First-principles data

According to HSE06 + one-dimensional multiphonon theory, a hydrogen–carbon defect pair (H_i–C_O) in monoclinic HfO2 (space group P2_1/c) (3-fold Hf-coordinated O site, mean distance 2.08 Å, total magnetic moment 1 μB for q = +2 and 0 μB for q = +1) (remark: it has rearranged away from the named sites; one charge is never the lowest (negative U); the host also self-traps holes; such values missed their lab check badly, and real capture can be far faster) has a direct multiphonon hole capture cross-section at 300 K, charge state +1 of 5.8e-22 cm², a direct multiphonon hole capture cross-section at 150 K, charge state +1 of 1.4e-23 cm², a direct multiphonon hole capture cross-section at 450 K, charge state +1 of 7.3e-21 cm², a C_p (300 K, direct multiphonon capture, defect charge q = +1 before capture) of 3.8e-15 cm³/s and a thermal activation energy of σ_p near 300 K, hole capture by the defect in charge state +1 of 0.16 eV.